Formula, Space group, Method, Remark, Calculated excess of the optical onset over the energy gap [eV], Direct optical absorption onset E_onset at 10 μm⁻¹ [eV], "Linear absorption coefficient (direct transitions, 589 nm) [per μm]", Photovoltaic efficiency limit of a 0.5 μm film from direct optical transitions [%]
Er1 Ho1 Se4 Tl2, No. 10, r²SCAN+rVV10 shifted to the HSE06 gap, 4f levels left out, 1.33, 3.45, 0.00, 2.8
Cr1 I4 V1, No. 2, r²SCAN+U+rVV10 shifted to the HSE06 gap, -, 0.06, 3.08, 0.00, 12.1